Calculated properties

* o-ZrO<sub>2</sub> (Pca2_1) anion-doped with S on 1.56% of the anion sublattice, supercell of Zr<sub>32</sub>O<sub>63</sub>S, σ<sub>ij</sub> = 0 for all components: r2SCAN+rVV10 mean Bader charge of Zr 2.68 e, mean Bader charge of O -1.34 e, mean Bader charge of S -1.12 e